First-principles data

compound; symmetry; functional; E_form [eV/atom]
WMoSe3Te; P3m1, no. 156; vdW-DF-cx; -0.5